DFT results

1. Mn$_2$FeNi (P4/mmm): r2SCAN meta-GGA largest local moment 3.63 Bohr magnetons, μ$_{0M}$ 0.47 T, magnitude of the spin polarization at the Fermi level 81 %, energy change from FM to the most stable non-FM ordering -76 meV per magnetic atom